Calculated properties

1. rhombohedral Sn<sub>3</sub>Au<sub>3</sub>La<sub>2</sub>Ca in #160: r2SCAN atomic volume 26.5 A^3/atom